Calculated properties

compound; space group; system; theory; remark; result
monoclinic HgBH5; C2/c, #15; -; DFT-HSE06; -; ΔH_f 0.19 eV per atom
monoclinic K2AuCuSe2; C2/m, #12; -; DFT-r2SCAN; without LO-TO splitting; highest phonon wavenumber at q = 0 (without LO–TO splitting) 312 cm-1
trigonal Al4NP2As; P3m1, #156; 7.5 GPa; DFT-r2SCAN; doubtful: the result may have an error that comes from the set-up or the analysis; average first-shell bond length around the Al site 2.221 Å
tetragonal NaLaTi2O6; P4/mmm, #123; -; SevenNet-0 (machine-learned potential); -; bulk modulus B 173 GPa
triclinic C7H3ClN2O2; P-1, #2; -; r2SCAN+D3(BJ)-ATM; -; calculated direct gap E_g,dir 2.937 eV
monoclinic ZnIn2SnN4; Pm, #6; -; SOGGA11; without LO-TO splitting; highest phonon wavenumber at q = 0 (without LO–TO splitting) 612 cm-1
tetragonal Nb2Ge; I4/mmm, #139; -; MS0; -; ΔH_f -0.33 eV per atom
orthorhombic PbCl2; -; [010], [100] shear strain component = +2.25%; DFT-HSE06; -; electron band mass 0.92 m₀